NaNH₃I [P2₁/m] by r²SCAN+rVV10 => volume 16.9 Å3/atom
CsClF2 [R-3m] by DFT-HSE06 => volume 31.1 Å3/atom
Au₂MgSc [Fm3̄m] by DFT-PBEsol => volume 18.0 Å3/atom
AuLi₂ [P6/mmm] by DFT-r2SCAN => volume 14.8 Å3/atom